r2SCAN+rVV10 run on bare α-Al2O3(0001), etch step *OH + *OH → *O + H2O(g) (H2O forming from OH and a neighbouring OH; once the site has reacted with 2 HBr), 1.37 nm² cell (remark: charges from the smooth valence density) finished: Bader charge of the reacting H atom at the transition state = 0.71 e
r2SCAN-D4//ωB97X-D3(BJ) run on gas-phase dissociative electron attachment e⁻ + Ta(O)H(OiPr)2 → TaO(OiPr)2⁻ + H (remark: not checked against measurements) finished: thermochemical threshold energy at 0 K = 2.58 eV
HSE06 (partly with r2SCAN force constants) + T-matrix and Boltzmann transport run on zinc-blende aluminum arsenide, Al-site Fe (Fe_{Al}), uncharged, 5 unpaired e⁻ (remark: the same calculation in r2SCAN missed its lab check; leaves out scattering by the defect's spin or reorientation) finished: threshold defect concentration (lowering the lattice thermal conductivity at 300 K by 10%) = 8.1e+18 cm⁻³, threshold defect concentration (lowering the lattice thermal conductivity at 300 K by 50%) = 1.1e+20 cm⁻³
r2SCAN+rVV10 run on AlMe2Cl adsorbed on fluorinated bixbyite Y2O3(111), with 9.3 F per nm², coverage 0.52 × 10¹⁴ cm⁻², molecular state (remark: not checked against measurements; one of several forms of this termination; counts from the monomer, though the vapour can be largely dimers) finished: adsorption energy (negative if bound) = -2.66 eV
r2SCAN+rVV10 run on AlMe2(OiPr) adsorbed on bare rutile TiO2(110), coverage 0.87 × 10¹⁴ cm⁻², molecular state (remark: at best metastable, as a reacted form is lower in r2SCAN+rVV10) finished: shortest bond from adsorbate O to surface Ti = 1.95 Å, shortest bond from adsorbate Al to surface O = 1.84 Å, largest change in Al-O bond length on adsorption = 0.215 Å, largest change in C-O bond length on adsorption = 0.063 Å, largest change in Al-C bond length on adsorption = 0.018 Å
transition-state theory on r2SCAN+rVV10 run on clean tungsten (110) surface, reaction Mo(cht)(CO)3 → C10H7MoO3* + H* (by C-H scission; Mo(cht)(CO)3 = tricarbonyl(cycloheptatriene)molybdenum) at a full inhibitor layer of bis(dimethylamino)dimethylsilane (bound by SiMe2(NMe2)2 → SiC4H12N* + C2H6N*; 1.3 per nm²), supercell area 1.48 nm², p_gas = 10 Pa (remark: not checked against measurements; from a constrained structure, not a true saddle; the inhibitors move aside, over an unknown barrier; the top may be a constrained point on the way into the layer; with estimated vibrations) finished: log10 of the net rate per site in s⁻¹, ignoring competing reactions (150 °C) = -12.2, log10 of the net rate per site in s⁻¹, ignoring competing reactions (250 °C) = -10.9, log10 of the net rate per site in s⁻¹, ignoring competing reactions (350 °C) = -9.9
GGA-PBEsol run on La₃Pt₄Zn₄ [No. 71], r²SCAN geometry, a < b < c setting finished: product ρλ of resistivity and mean free path (constant mean free path, along a) = 13.5 ×10⁻¹⁶ Ω m², product ρλ of resistivity and mean free path (constant mean free path, along b) = 18.4 ×10⁻¹⁶ Ω m², product ρλ of resistivity and mean free path (constant mean free path, along c) = 27.3 ×10⁻¹⁶ Ω m², product ρλ of resistivity and mean free path (constant mean free path, from the conductivity's mean over directions) = 18.2 ×10⁻¹⁶ Ω m²
LAK on r2SCAN geometries run on a-InGaZnO₄ obtained at a quenching rate of 3 K ps⁻¹, O vacancy holding two H (charge +1; as H2; the missing O was bonded to 1 In, 1 Ga and 1 Zn; nearest metals In at 2.1 Å, Zn at 2.4 Å, Zn at 2.9 Å, Ga at 3.0 Å and Ga at 3.2 Å) (remark: not checked against measurements; a learned potential made the glass; it may ionize in a larger cell; this form is never the stable one in HSE06) finished: standard deviation of the whole ESR pattern from In, Ga and H hyperfine splittings = 678.2 mT, standard deviation of the whole ESR pattern from In, Ga and H hyperfine splittings (without the nucleus that adds most) = 7.6 mT, participation ratio of the spin (as a share of a cell of about 170 atoms) = 0.026
HSE06 run on Yb-doped, O-deficient tetragonal Hf₀.₅Zr₀.₅O₂ (P42/nmc) with Yb on 6.25% of cation sites and compensating vacancies on 1.56% of O sites, fully relaxed, single Hf₁₅Zr₁₅Yb₂O₆₃ SQS (remark: not checked against measurements) finished: mean optical permittivity = 4.55
r2SCAN with HSE06 band edges run on diamond cubic silicon, substitutional Cl impurity (Cl_{Si}), optimal growth conditions for doping, Cl at -1.8 eV and Si at 0 eV on a chemical-potential scale where the pure elements are 0 (remark: not converged with the cell's size; not checked against measurements) finished: formation energy with Fermi level at valence band top (charge -1) = 5.85 eV
HSE06 (partly with r2SCAN force constants) + T-matrix and Boltzmann transport run on 4H-silicon carbide [No. 186], C-site Ge (Ge_{C}), polytype 4H, C h-site, defect charge +2, spin 2S = 2, no carrier-phonon scattering, orientational average (remark: the same calculation in r2SCAN missed its lab check on dopants that give free carriers; the defect's scattering is probably a little low; leaves out scattering by the defect's spin or reorientation; rough, as its electronic state depends on the k-points; the force constants are rough) finished: lattice thermal conductivity at 300 K (1e17 defects/cm³) = 458 W/(m K), lattice thermal conductivity at 300 K (1e18 defects/cm³) = 392 W/(m K), lattice thermal conductivity at 300 K (1e19 defects/cm³) = 229 W/(m K), lattice thermal conductivity at 300 K (1e20 defects/cm³) = 76.2 W/(m K)
HSE06+rVV10 on r2SCAN+rVV10 geometries run on Al adatom on free-standing 1H-MoS₂ monolayer with a MoS_3 vacancy cut from the upper face, one Mo removed with three of its S neighbours (remark: the same calculation in r2SCAN+rVV10 missed its lab check; the top is a crossing of two electronic states) finished: energy relative to the free atom (at the transition state for passing through) = -4.41 eV, energy relative to an adatom on the pristine sheet (at the transition state for passing through) = -2.73 eV